Simulation summary

We ran LAK ΔSCF on r2SCAN geometries on an amorphous ternary oxide containing gallium and zinc in a mole ratio of 1 to 5 (defect-free, quenched sample 7) (remark: such values missed their lab check; a learned potential made the glass) and found that its change in the mean binding-energy difference O 1s less Ga 2p (relative to crystalline β-Ga2O3) is -0.31 eV and its change in the mean binding-energy difference O 1s less Zn 2p (relative to crystalline ZnO) is -0.39 eV. We ran r2SCAN with semicore states on an O atom (bonded to 2 Ga and 1 Zn at 1.82 to 1.95 Å) in amorphous In-Ga-Zn-O (In:Ga:Zn = 1:4:1) (defect-free, quenched sample 4) (remark: such values missed their lab check; a learned potential made the glass) and found that its quadrupole coupling C_Q of ¹⁷O is 4.73 MHz. When the etch step (*Si)SiH3 + *Ge-H → *Si-*Ge + SiH4(g) (SiH4 leaving, with a neighbour's H; once the site has reacted with 2 H2) on Si0.5Ge0.5(100)-(2×1):H (one H per dimer atom) (at the Si that starts bonded to H at 1.48, H at 1.49, H at 1.49 and Si at 2.35 Å, whose 2.35 Å bond breaks, 1.22 nm² cell) is calculated with r2SCAN+rVV10 (remark: its k-points omit Γ, so the gap may be too wide; one random arrangement of the alloy), the highest occupied level of the slab (before the step, relative to vacuum) is -5.10 eV and the lowest unoccupied level of the slab (before the step, relative to vacuum) is -3.30 eV. We ran PBEsol on HSE06 geometries on a Ti_i center in diamond-cubic germanium (at the measured lattice, charge +1, spin 3/2, about Td symmetry, nucleus: Ge with 4 Ge at 2.44 to 2.45 Å, 4.71 Å from the atom with the most spin, mean of 12 alike) (remark: the isotropic part lacks core polarization) and found that its isotropic ⁷³Ge hyperfine coupling a is -1.26 MHz and its axial ⁷³Ge hyperfine coupling b (A∥ = a + 2b) is 0.03 MHz. We ran HSE06 on r2SCAN geometries on a Ga atom (bonded to 4 O; 3.82 Å from the defect) at an O vacancy (charge 0; the missing O was bonded to 1 Ga and 3 Zn; nearest metals Zn at 1.4 Å, Ga at 1.7 Å, Zn at 2.5 Å, Zn at 2.7 Å and Zn at 2.8 Å) in amorphous ternary oxide containing gallium and zinc in a mole ratio of 1 to 2 (remark: such values missed their lab check; a learned potential made the glass) and found that its quadrupole coupling C_Q of ⁷¹Ga is 20.7 MHz. When Zr randomly substituted for Al in CuAl2 (copper dialuminide) in I4/mcm (2.9 per 100 lattice sites, or 4% of the Al sites) is calculated with GGA-PBEsol (remark: many defects may have changed form on relaxing), the typical distance from Zr to the nearest Zr is 5.34 Å, the typical distance from Zr to the nearest Cu is 2.86 Å, the typical distance from Zr to the nearest Al is 2.79 Å, the typical distance from Cu to the nearest Cu is 2.43 Å, the typical distance from Cu to the nearest Al is 2.49 Å and the typical distance from Al to the nearest Al is 2.71 Å. We ran HSE06 ΔSCF on a Si atom (bonded to 3 O at 1.63 to 1.66 Å and 1 Si at 2.47 Å; 1.4 Å from the defect's centre; 5.7 Å into the amorphous SiO2 from the interface) at an O vacancy (charge 0; 4.9 Å into the amorphous SiO2 from the interface) in a stack of interface model of monoclinic HfO2(001) on a-SiO2 (remark: atoms' shifts narrowly missed their lab check; one small model of the interface; the frozen core made Si's shifts 12% too large in test molecules) and found that its core-level Si 2p binding-energy shift (relative to the mean line inside the amorphous SiO2 without the defect) is -0.42 eV. When an In atom (bonded to 5 O; 3.35 Å from the defect) at an O vacancy holding one H (charge -1; as H on metal; the missing O was bonded to 1 Ga and 3 Zn; nearest metals Zn at 1.6 Å, Zn at 1.8 Å, Ga at 1.9 Å, Zn at 2.0 Å and In at 3.4 Å) in InGaZnO4 in the amorphous state is calculated with LAK on r2SCAN geometries (remark: such values missed their lab check, which had only other elements; a learned potential made the glass; metals trap two of the electrons, and in HSE06 such forms are almost never as stable as charge +1), the quadrupole coupling C_Q of ¹¹⁵In is -125 MHz. When Si_Mo-V_Mo pair in MoSi2 (molybdenum disilicide) in I4/mmm is calculated with RPBE (remark: the same calculation in r2SCAN missed its lab check on diffusion in compounds; may not be converged with the cell's size), the effective formation energy (stoichiometric crystal at 300 °C) is 5.39 eV. We ran transition-state theory on RPBE with r2SCAN+rVV10's prefactor on a single Ti atom adsorbed on Al(110) (remark: the same calculation in r2SCAN+rVV10 missed its lab check on barriers; the adatom is metastable, as it's lower once it enters or rearranges the surface; the prefactor is assumed, and may be tenfold off) and found that its rate per path of exchange with a surface atom (25 °C) is 5.1e+10 s⁻¹ and its rate per path of exchange with a surface atom (100 °C) is 1.4e+11 s⁻¹. We ran HISS on an O DB with two Al back bonds near the amorphous Al2O3/monolayer MoS2 interface (1.2 Å into the amorphous Al2O3 from interface 1, Fermi level at the VBM of monolayer MoS2, against H2 molecules) (remark: one site in one model; includes a wider rearrangement of the stack; not checked against measurements) and found that its formation energy from the H-passivated site (charge 0) is 3.37 eV. We ran PBEsol on HSE06 geometries on Pt on Zr's site in monoclinic ZrO2 in P21/c (charge +2, spin 1, about C1 symmetry, nucleus: Zr with 7 O at 2.05 to 2.28 Å, 3.72 Å from the atom with the most spin) (remark: not checked against measurements; a lower, rearranged state exists) and found that its quadrupole coupling eQVzz/h of ⁹¹Zr is -19.1 MHz. We ran rev-vdW-DF2 on a NH2 adlayer on Al-terminated D0₂₃ ZrAl3(110) (1.47 nm² cell) (remark: not checked against measurements; the surface itself rearranges; may be far too high, as forms that rebuild the surface were set aside) and found that its mean formation energy per adsorbate (12.2 per nm², against NH3(g) and H2(g)) is -0.66 eV, its mean formation energy per adsorbate (14.3 per nm², against NH3(g) and H2(g)) is -0.55 eV and its mean formation energy per adsorbate (16.3 per nm², against NH3(g) and H2(g)) is -0.27 eV. When an O atom (bonded to 3 Al at 1.80 to 2.09 Å; 3.9 Å from the defect's centre; 2.7 Å into the amorphous Al2O3 from the interface) at interstitial H (charge +1; 0.1 Å into the amorphous Al2O3 from the interface) in a stack of a-Al2O3 on a-SiO2 is calculated with HSE06 ΔSCF (remark: atoms' shifts narrowly missed their lab check; one small model of the interface; includes a wider rearrangement of the stack), the core-level O 1s binding-energy shift (relative to the mean line inside the amorphous Al2O3 without the defect) is 0.59 eV. When the Sc_Al-H_i associate in wurtzite aluminum nitride (net spin 0 μB at charge +1 and 1 μB at charge 0, in a metastable form at charge +1) is calculated with DD-r2SCAN (remark: one charge is never the lowest (negative U); the carrier moves to other atoms on the way, and a lower barrier may exist; one vibration describes it poorly; such barriers missed their lab check, and real ones can be far lower), the classical capture barrier from the configuration-coordinate curves (electron capture at charge +1) is 0.62 eV. We ran r²SCAN on an additional H atom in a-W2C (in one cell, at the most stable site, with nearby atoms W 2.04, W 2.05, W 2.12, W 2.12, W 2.18 Å away) (remark: a learned potential made the glass) and found that its Bader charge of H is -0.47 e, its rough partial volume of H is 1.2 Å³ and its largest displacement of a host atom (one of W) is 0.06 Å.